Computed values

Q: What does r2SCAN+rVV10 give for a (0 1 0)-oriented surface of K$_3$TeSeSCl (Pm, monoclinic)?
A: The specific surface energy is 0.3 J/m².

Task: estimate the r2SCAN+rVV10 result for a (0 1 0)-oriented surface of potassium palladium phosphide (K$_2$PdP$_2$) (Cmcm, orthorhombic).
Answer: specific surface energy 0.4 J/m²

Q: What does r2SCAN give for a (1 4 1)-oriented surface of hafnium titanium oxide (HfTiO$_4$) (Pca2$_1$, orthorhombic)?
A: The specific surface energy is 1.3 J/m².

Task: estimate the r2SCAN result for a (1 0 4)-oriented surface of strontium nickel copper phosphide (SrNiCuP$_2$) (I$\bar{4}$m2, tetragonal) (no spin).
Answer: specific surface energy 0.8 J/m²

Q: What does PBEsol give for the (0001) surface of Li2Nb3O6 (P63/mcm)?
A: The specific surface energy is 0.6 J/m².

Q: What does r2SCAN give for a (11$\bar{2}$2)-oriented surface of scandium tungsten boride (Sc$_2$WB$_6$) (P6$_3$/mmc, hexagonal)?
A: The specific surface energy is 2.8 J/m².

Q: What does r2SCAN give for a (01$\bar{1}$3)-oriented surface of Mg-Al compound MgAl$_3$ (P3m1, trigonal)?
A: The specific surface energy is 0.8 J/m².

Q: What does r2SCAN give for the (101) surface of IrAlSi (Aea2) (remark: may be polar)?
A: The specific surface energy is 1.7 J/m².

Task: estimate the r2SCAN result for the (100) surface of ZrW2N4 (Pbcn) (remark: may be polar).
Answer: specific surface energy 3.9 J/m²

Task: estimate the r2SCAN result for a (11$\bar{2}$0)-oriented surface of tin germanide (SnGe) (P6$_3$mc, hexagonal).
Answer: specific surface energy 0.7 J/m²

Q: What does r2SCAN give for the (10-2) surface of SrPt3Ga6 (P21/m)?
A: The specific surface energy is 0.8 J/m².

Task: estimate the r2SCAN+U result for a (1 0 0)-oriented surface of manganotapiolite (Ta$_2$MnO$_6$).
Answer: specific surface energy 1.1 J/m²

Task: estimate the r2SCAN+U result for a (0 2 1)-oriented surface of Sn$_2$FeSbO$_8$ (P2, monoclinic).
Answer: specific surface energy 1.5 J/m²

Task: estimate the PBEsol result for the (110) surface of Mo6IrSi (Pm-3).
Answer: specific surface energy 3.2 J/m²

Q: What does r2SCAN+rVV10 give for a (5 1 0)-oriented surface of indium aluminum arsenide (InAl$_4$As$_5$) (C222$_1$, orthorhombic)?
A: The specific surface energy is 0.9 J/m².

Q: What does PBEsol give for the (01-11) surface of Fe3CoSi4 (P3)?
A: The specific surface energy is 2.7 J/m².

Task: estimate the r2SCAN result for a (0 0 1)-oriented surface of manganese iron nickel boride (MnFeNi$_2$B$_4$) (Imm2, orthorhombic).
Answer: specific surface energy 2.1 J/m²

Q: What does r2SCAN give for a (2 1 1)-oriented surface of Be$_2$Si$_5$N$_8$ (P$\bar{4}$2m, tetragonal) (remark: may be polar)?
A: The specific surface energy is 3.1 J/m².

Task: estimate the r2SCAN+rVV10 result for a (3 1 2)-oriented surface of SF$_7$B (I222, orthorhombic).
Answer: specific surface energy 0.1 J/m²

Q: What does r2SCAN give for the (110) surface of BiNbO4 (P2/c)?
A: The specific surface energy is 0.6 J/m².

Q: What does r2SCAN give for the (111) surface of fcc Ir (Fm-3m)?
A: The specific surface energy is 2.5 J/m².

Task: estimate the r2SCAN result for the (0001) surface of UNi3 (P63/mmc).
Answer: specific surface energy 1.5 J/m²

Task: estimate the r2SCAN result for a (0 1 1)-oriented surface of mercury tungsten oxide (Hg$_2$WO$_4$) (P2$_1$/c, monoclinic).
Answer: specific surface energy 0.2 J/m²

Task: estimate the r2SCAN result for a (1 1 1)-oriented surface of manganese aluminum silicide (MnAlSi) (P4/nmm, tetragonal).
Answer: specific surface energy 1.5 J/m²

Task: estimate the r2SCAN+rVV10 result for a (1 1 4)-oriented surface of In$_5$SbTe$_4$ (I4/mmm, tetragonal).
Answer: specific surface energy 0.5 J/m²

Q: What does PBEsol give for a (1 3 $\bar{1}$)-oriented surface of titanium vanadium gallium silicide (TiV$_{11}$Ga$_3$Si) (Cm, monoclinic)?
A: The specific surface energy is 2.5 J/m².

Task: estimate the r2SCAN result for the (100) surface of Fe8Co3Cu (P4/mmm).
Answer: specific surface energy 2.5 J/m²

Task: estimate the r2SCAN+rVV10 result for a (0 1 0)-oriented surface of lithium gallium silicide (LiGa$_6$Si) (Imm2, orthorhombic).
Answer: specific surface energy 0.8 J/m²

Task: estimate the r2SCAN result for a (1 1 0)-oriented surface of Ti-Nb compound TiNb (Cmmm, orthorhombic).
Answer: specific surface energy 2.3 J/m²

Q: What does r2SCAN give for a (1 1 0)-oriented surface of titanium cobalt tin selenide (Ti$_2$Co$_2$SnSe) (P$\bar{4}$m2, tetragonal) (no spin)?
A: The specific surface energy is 2.0 J/m².

Task: estimate the r2SCAN+rVV10 result for a (0 1 0)-oriented surface of ReB$_2$S$_4$ (P$\bar{1}$, triclinic).
Answer: specific surface energy 0.5 J/m²

Task: estimate the r2SCAN+U result for a (0 0 1)-oriented surface of lead copper oxide (PbCu$_2$O$_2$) (C2/c, monoclinic).
Answer: specific surface energy 0.7 J/m²